Calculated properties

CoSi (P213), B trapped at a vacancy of Co, B next to 3 Co and 4 Si by r²SCAN+rVV10 on rescaled r²SCAN geometries (remark: not checked against measurements) -> interstitial B–vacancy binding energy without zero-point correction (positive = attractive) 0.47 eV, zero-point-corrected vacancy binding energy E_bind of interstitial B (ZPE from r2SCAN, positive when binding is favorable) 0.52 eV
reaction SiH2I2* → SiHI2* + H* on Si-terminated IrSi(011) (axes b < a < c) precovered with 2.5 CH2CHCH2 per nm², supercell area of 1.57 nm² by rev-vdW-DF2 (remark: not checked against measurements; it may split as it lands; the layer rearranges into a higher form than its reference, and a lower one may exist) -> ΔE of reaction with adsorbates at infinite separation -1.78 eV
amorphous indium gallium zinc oxide with an atomic ratio of In:Ga:Zn = 5:1:6, O atom (bonded to 2 In and 2 Zn; to 2 In and 1 Zn without the defect; 3.29 Å from the defect) at an O vacancy with one H 2.5 Å away (charge -1; as H on metal; the missing O was bonded to 3 In; the metals nearest to the vacant site are In at 1.9 Å, In at 2.2 Å, In at 2.4 Å, In at 2.5 Å and Ga at 3.6 Å) by LAK on r²SCAN geometries (remark: such values missed their lab check; a learned potential made the glass; it may ionize in a larger cell; metals trap two of the electrons, and in HSE06 such forms are almost never as stable as charge +1; includes a lasting rearrangement of the glass) -> oxygen-17 quadrupolar coupling C_Q 3.50 MHz
prereaction complex for gas-phase formation of Sn(CH3O)2Cl2 and HCl from Sn(CH3O)Cl3 and CH3OH by protonolysis, total electron spin 0 by ωB97X-D3(BJ) -> r(Sn–Cl) of the scissile bond 2.30 angstrom, Mayer bond index of the Sn-Cl bond that the reaction cleaves 0.98, r(H–O) of the scissile bond 0.97 angstrom, Mayer bond index of the H-O bond that the reaction cleaves 0.93, r_Sn–O (bond formed during the reaction) 2.32 angstrom, Mayer bond order of the new Sn–O bond made by the reaction 0.33
germanium (100)-(2×1) surface passivated with one OH and one H per dimer, OH groups in a line on one side of the dimer row, reaction O-H* + Ti(NMe2)4 → O-Ti(NMe2)3* + HNMe2 (first ligand exchange), 1.28 nm² supercell by HSE06-D3(BJ)//r²SCAN+rVV10 (remark: r2SCAN+rVV10 missed its lab check on barriers; a lower path may exist) -> transition-state energy relative to the adsorbed state 0.13 eV, transition state energy with respect to the isolated reactants -0.87 eV, reverse activation barrier measured from the adsorbed final state 0.63 eV, max(Ej − Ei) over all states i and later states j of the reaction path, including the desorbed state 0.13 eV
rock salt-type AlN:Li,Si (8.33% Li, 16.7% Si, relative to all cations), zero stress, one Al36Si8Li4N48 special quasirandom structure (SQS) by DFT-PBEsol (remark: not checked against measurements) -> a-axis lattice constant 4.025 angstrom
AlI3* dissociation to AlI2* and I* on the Al/Co-terminated CoAl(110) surface at a preadsorbed CO coverage of 6.6 nm⁻², supercell area of 0.91 nm² by RPBE//rev-vdW-DF2 (remark: the saddle has no imaginary mode on a rigid slab; the layer rearranges into a higher form than its reference, and a lower one may exist; it binds differently on the clean surface) -> change in transition-state energy from the clean surface, with both energies relative to the gas 3.38 eV
α-cristobalite SiO2(101) with 4.9 single silanols per nm², band of the antisymmetric Mo-C stretch of C bonded to Mo and O (mixed with the skeletal bend at C bonded to Mo and O; skeletal bend at Mo bonded to five C and O; 3 modes per cell) at the reacting site after the step Mo(CO)6 → Mo(CO)5* + CO, 1.6 nm² cell by r²SCAN+rVV10 (remark: the product may have lower forms) -> average interatomic distance in the bonds that stretch 2.052 angstrom, longitudinal Cartesian force constant between the bonded atoms 3.9 eV/Å²